formula; system; functional; minimum O-Hf distance between adsorbate O and surface Hf [Å]; shortest H···O hydrogen-bond distance (surface O-H donor) [Å]; largest change in O-H bond length on adsorption [Å]
OH adsorbed on hydroxylated monoclinic HfO2(-111), with 2.3 terminal OH, 2.3 bridging OH and 2.3 H2O per nm²; intact molecule, surface coverage 0.76 nm^-2; r²SCAN+rVV10; 2.14; 2.03; -0.006